DFT results

compound & system & functional & remark & result \\
\hline
COOH adsorbed on Al-terminated NiAl(100) & - & rev-vdW-DF2 & - & minimum bond length from adsorbed-species oxygen to surface aluminum 1.90 Å; minimum bond length from adsorbed-species carbon to surface aluminum 2.04 Å; largest O-C bond length inside the adsorbate 1.33 Å; O–H bond length in the adsorbate 0.99 Å \\
adsorbed N2O on bare Al(111) & molecular adsorption, coverage 0.91 nm⁻² & vdW-DF2 & the slab relaxes otherwise than in r2SCAN+rVV10; at best metastable, as a reacted form is lower in r2SCAN+rVV10 & min. d(O–Al), adsorbate O to surface Al 1.87 Å \\